Within r²SCAN+rVV10, the AbBcA BaCcB → AbBcA CbAaC sliding pathway of bilayer α-In2Se3 with its four-coordinate sides on the outside (1 GPa pressure applied perpendicular to the layers, first letter is the lowest site, anion sites in capitals) (remark: not checked against measurements; a layer's own planes slip at some shifts, so it may keep its form only by symmetry; a change to the β form may be easier than sliding) is found to have a barrier to relative in-plane translation of the layers of 33.82 meV per unit cell and an activation energy per unit area for layer sliding of 2.407 meV/Å².